* trigonal BaMg2Sb2(0001) with a W(111) [Pm-3n] overlayer: r2SCAN+rVV10 with HSE06 band edges (remark: this method failed a lab check: a barrier's change between two metals on one substrate) electron injection barrier 0.0586 eV, hole injection barrier 1.11 eV
* Ca5Ge3/Si(111) contact: r2SCAN with HSE06 band edges electron injection barrier 0.709 eV, hole injection barrier 0.410 eV
* cubic GaAs(111)A with a hexagonal Be(0001) overlayer, coincidence cell 3: r2SCAN+rVV10 with HSE06 band edges (remark: this method failed a lab check: a barrier's change between two metals on one substrate) electron injection barrier 0.891 eV, hole injection barrier 0.415 eV; vs lab value: Be on GaAs: Schottky barrier for electrons = 0.82 eV (298 K, vacuum-cleaved surface, capacitance intercept)
* trigonal BaSb2O6(10-11) with a hexagonal Ti5Si3(10-10) overlayer: r2SCAN+rVV10 with HSE06 band edges (remark: this method failed a lab check: a barrier's change between two metals on one substrate) electron injection barrier 0.283 eV, hole injection barrier 4.58 eV
* Au(111) coating on Nb2O5(111): r2SCAN+rVV10 with HSE06 band edges electron injection barrier 0.930 eV
* monoclinic As2Se3(010) with a cubic AuZn(110) overlayer: r2SCAN+rVV10 with HSE06 band edges (remark: this method failed a lab check: a barrier's change between two metals on one substrate) electron injection barrier 1.06 eV, hole injection barrier 0.901 eV
* tetragonal Cu2HgGeS4(110) with a cubic Au(111) overlayer: r2SCAN+rVV10 with HSE06 band edges (remark: this method failed a lab check: a barrier's change between two metals on one substrate) electron injection barrier 0.618 eV, hole injection barrier 0.465 eV
* Im-3m Mo(110) on Pnma LaGaO3(001): r2SCAN+rVV10 with HSE06 band edges (remark: this method failed a lab check: a barrier's change between two metals on one substrate) electron injection barrier 1.60 eV, hole injection barrier 3.90 eV